r2SCAN ΔSCF on r2SCAN+rVV10 geometries gives a surface O atom (bonded to 2 Zr, and to Si of the adsorbate; 0.2 Å above the adsorbate-free surface's top heavy atom) beside the adsorbed product of the step SiMe3(NMe2) → SiMe3* + NMe2* on ZrO2(-111) (monoclinic, clean surface) (coverage = 0.75/nm2) (remark: its lab check passed, but had no case like this; the product may have lower forms) an O 1s core-electron binding energy (CEBE) from the adsorbate-free substrate's vacuum level on a scale anchored to one measured line of 535.87 eV, an EB(O 1s) − EB(substrate O 1s) of 0.72 eV, an O 1s BE shift from the substrate line (initial-state part only) of 0.02 eV and a core-hole screening contribution to the O 1s BE shift relative to the substrate signal of 0.70 eV.
HSE06 ΔSCF on r2SCAN+rVV10 geometries predicts that a surface O atom (bonded to H and Si, and to Hf of the adsorbate; donating an H bond to O; level with the adsorbate-free surface's top heavy atom) beside the adsorbed product of the step O-HfBr3* + H2S → O-HfBr2(SH)* + HBr (earlier: HfBr4 binds at O-H and loses Br as HBr) on low-cristobalite SiO2 (101) facet terminated by single silanols at 4.9/nm² (coverage = 0.61/nm2) (remark: its lab check passed, but had no case like this; the product may have lower forms) has an O 1s core-electron binding energy (CEBE) from the adsorbate-free substrate's vacuum level on a scale anchored to one measured line of 539.44 eV and an EB(O 1s) − EB(substrate O 1s) of 1.49 eV.
r2SCAN ΔSCF on r2SCAN+rVV10 geometries gives a surface O atom (bonded to 2 Zn, and to Zr of the adsorbate; 0.2 Å below the adsorbate-free surface's top heavy atom) beside the adsorbed product of the step O-ZrCl3* + H2O → O-ZrCl2(OH)* + HCl (earlier: ZrCl4 binds at O-H and loses Cl as HCl) on amorphous InGaZnO4 surface with OH at an areal density of 6.9 nm⁻² (coverage = 0.86/nm2) (remark: its lab check passed, but had no case like this; one small patch, and a learned potential made the glass; the surface is metastable, as it has a lower form; the product may have lower forms) an O 1s core-electron binding energy (CEBE) from the adsorbate-free substrate's vacuum level on a scale anchored to one measured line of 534.87 eV, an EB(O 1s) − EB(substrate O 1s) of 0.32 eV, an O 1s BE shift from the substrate line (initial-state part only) of 0.04 eV and a core-hole screening contribution to the O 1s BE shift relative to the substrate signal of 0.28 eV.
HSE06 ΔSCF on r2SCAN+rVV10 geometries gives a surface O atom (bonded to H and 2 Hf; 0.3 Å below the adsorbate-free surface's top heavy atom) beside intact adsorbed O3 on (-111)-oriented monoclinic HfO2 after surface hydroxylation (2.3 × 10¹⁴ terminal and 2.3 × 10¹⁴ bridging OH groups/cm²) (coverage = 0.76/nm2) (remark: its lab check passed, but had no case like this) an O 1s core-electron binding energy (CEBE) from the adsorbate-free substrate's vacuum level on a scale anchored to one measured line of 536.31 eV and an EB(O 1s) − EB(substrate O 1s) of 1.12 eV.
HSE06 ΔSCF on r2SCAN+rVV10 geometries predicts that an O atom (bonded to H and C; donating an H bond to O) of intact adsorbed HCOOH on amorphous Al2O3 surface with OH at an areal density of 7.2 nm⁻² (coverage = 0.90/nm2) (remark: one small patch, and a learned potential made the glass; the surface is metastable, as it has a lower form; at best metastable, as a reacted form is lower; less sure, as electrons probably drifted into a level that the hole pulls down) has an O 1s core-electron binding energy (CEBE) from the adsorbate-free substrate's vacuum level on a scale anchored to one measured line of 539.67 eV and an EB(O 1s) − EB(substrate O 1s) of 3.68 eV.
r2SCAN ΔSCF predicts that an O atom (bonded to 1 Si at 1.58 Å and 1 Ru at 2.00 Å with an angle of 119°; 2.0 Å into the amorphous SiO2 from the electrode's outer plane) in a stack of amorphous SiO2 sandwiched between Ru(0001) electrodes with 1.1 additional O atoms/nm² (remark: atoms' shifts narrowly missed their lab check; one small model of the interface; the oxide's binding energies are probably too high) has an O 1s core-electron binding energy (CEBE) from the Fermi level, with one-line calibration to experiment of 530.11 eV.
LAK ΔSCF on r2SCAN geometries gives an O atom (bonded to 1 Al at 1.87 Å and 2 Hf at 2.10 to 2.11 Å; bonded to the added Al; 2.0 Å into the amorphous HfO2 from the electrode's outer plane) at Al on Ti's site (in the electrode's outer plane) in a stack of amorphous HfO2 between Ti3AlC(001) electrodes (remark: atoms' shifts narrowly missed their lab check; one small model of the interface; the stack's own moments are left out; the oxide's binding energies are probably too high) an O 1s core-electron binding energy (CEBE) from the Fermi level, with one-line calibration to experiment of 531.37 eV.
r2SCAN ΔSCF on r2SCAN+rVV10 geometries gives an O atom (bonded to 2 O, and to Al of the surface) of intact adsorbed O3 on adsorbate-free Al (111) facet (coverage = 0.91/nm2) (remark: its lab check passed, but had no case like this; at best metastable, as a reacted form is lower) an O 1s core-level binding energy (CLBE, Fermi-level reference, aligned to one measured peak) of 533.46 eV.
HSE06 ΔSCF on r2SCAN+rVV10 geometries predicts that an O atom (bonded to H and C, and to Al of the surface) of intact adsorbed acetylacetone (enol) on clean AlN(10-10) (coverage = 1.08/nm2) (remark: its lab check passed, but had no case like this; at best metastable, as a reacted form is lower) has an O 1s core-electron binding energy (CEBE) from the adsorbate-free substrate's vacuum level on a scale anchored to one measured line of 538.88 eV.
r2SCAN ΔSCF on r2SCAN+rVV10 geometries gives an O atom (in C2HF3O2; bonded to H and C) of reacted CF3COOH (inserted into a surface Si-Si bond) on Si(100)-(2×1):Cl with Cl–Si–Si–Cl dimers (coverage = 0.85/nm2) (remark: other products may be lower) an O 1s core-electron binding energy (CEBE) from the adsorbate-free substrate's vacuum level on a scale anchored to one measured line of 538.72 eV.
r2SCAN ΔSCF gives an O atom (bonded to 3 Ti at 1.99 to 2.13 Å and 1 Zr at 2.03 Å; 1.1 Å outside the electrode's outer plane that the polarization points towards) in a stack of orthorhombic Hf0.5Zr0.5O2 between TiN(111) electrodes (remark: atoms' shifts narrowly missed their lab check; one small model of the interface; the stack's own moments are left out; the oxide's binding energies are probably too high) an O 1s core-electron binding energy (CEBE) from the Fermi level, with one-line calibration to experiment of 531.08 eV.
LAK ΔSCF on r2SCAN geometries predicts that an added O atom (bonded to 2 Ti at 1.86 to 2.08 Å and 1 Zr at 1.99 Å; 1.7 Å into the amorphous ZrO2 from the electrode's outer plane) at interstitial O (1.7 Å into the amorphous ZrO2 from the electrode's outer plane) in a stack of amorphous ZrO2 between TiN(001) electrodes with 5.2 more O per nm² (remark: atoms' shifts narrowly missed their lab check; one small model of the interface; includes a wider rearrangement of the stack; atoms move off their sites; the oxide's binding energies are probably too high) has an O 1s core-electron binding energy (CEBE) from the Fermi level, with one-line calibration to experiment of 529.57 eV.